Computed values

According to rVV10, TiVTe4 in P2/m has a formation energy of -0.44 eV atom⁻¹.